DFT results

Compound & Space group & System & Theory & Remark & Result \\
\hline
hafnium trisulfide & P2$_{1}$/m, #11 & ε_[100] = -3%, uniaxial & TASK & - & harmonic average of the effective mass of holes over crystal directions 0.776 mₑ \\
Na2UF8 & I4/mmm & +3.6% biaxial strain in the (001) plane & DFT (r2SCAN) & - & harmonic average of the effective mass of holes over crystal directions 4.320 mₑ; strain energy 4.308 meV per atom; average of the two in-plane principal stresses (tension taken as positive) 1.225 GPa \\
C$_{4}$H$_{20}$B$_{4}$Cl$_{2}$N$_{2}$O$_{6}$ & P$\bar{1}$, #2 & ε_[010] = +0.8%, uniaxial & r2SCAN+D3(BJ) & doubtful & harmonic average of the effective mass of holes over crystal directions 7.271 mₑ \\
titanium dichloride & Fmm2, #42 & biaxially strained by +1% in the (010) plane, cell otherwise fixed & r2SCAN+D3(BJ) & - & harmonic average of the effective mass of holes over crystal directions 1.305 mₑ; strain energy 2.139 meV per atom; average of the two in-plane principal stresses (tension taken as positive) 1.746 GPa \\
WMoSSe$_{3}$ & Pm, #6 & ε_[010] = -0.8%, uniaxial & GFN1-xTB (tight binding) & doubtful: it relaxed to a cell whose proportions differ from the given one's by over 8% & harmonic average of the effective mass of holes over crystal directions 1.109 mₑ; strain energy 0.589 meV per atom; stress along the uniaxial loading direction (positive for tension) -1.270 GPa \\
LiVSe$_{2}$ & R3m, #160 & (0001) in-plane biaxial strain of -0.75% & mBJ & doubtful & harmonic average of the effective mass of holes over crystal directions 1.467 mₑ \\
Cs$_{5}$CuAs$_{2}$ & R$\bar{3}$m, #166 & - & DFT-PBEsol & - & harmonic average of the effective mass of holes over crystal directions 0.705 mₑ \\
BaScGeF & P4/nmm, #129 & - & DFT-PBEsol & doubtful & harmonic average of the effective mass of holes over crystal directions 0.985 mₑ \\
BaAl$_{2}$Ga$_{2}$O$_{7}$ & P6$_{3}$/m, #176 & P = 1.5 GPa & r2SCAN+rVV10+SOC & - & harmonic average of the effective mass of holes over crystal directions 2.225 mₑ \\
MgTaVO6 & Cm & - & MVS & doubtful & harmonic average of the effective mass of holes over crystal directions 2.214 mₑ \\
C$_{4}$H$_{16}$Cl$_{6}$N$_{2}$Pt & Immm, #71 & ε_[100] = -0.8%, uniaxial & r2SCAN+D3(BJ) & doubtful & harmonic average of the effective mass of holes over crystal directions 4.720 mₑ \\
In$_{3}$GaP$_{3}$Sb & Amm2, #38 & - & r2SCAN+SOC & - & harmonic average of the effective mass of holes over crystal directions 0.111 mₑ \\